{"compound": "loss of one O atom from adsorbed CHCHO to the Ru(10-11) surface, leaving C2H2* and O*", "method": "harmonic transition-state theory on optB88-vdW//rev-vdW-DF2", "remark": "the same calculation in rev-vdW-DF2 missed its lab check on barriers", "base-10 logarithm of the forward reaction rate constant in s⁻¹ at 200 °C": 7.3, "base-10 logarithm of the forward reaction rate constant in s⁻¹ at 300 °C": 8.3, "base-10 logarithm of the forward reaction rate constant in s⁻¹ at 400 °C": 9.1, "300 °C reverse rate constant per site at unit coverages, log10(k/s⁻¹)": -0.3}